1. Au9Ti (010) (space group C2/m, No. 12), 8.0 Å slab: HSE computed band gap 0.00 eV
2. MgPbSnS3 (space group P3m1): SCAN+rVV10 (remark: doubtful: it includes the strain energy of another functional's geometry) enthalpy of formation -0.86 eV/atom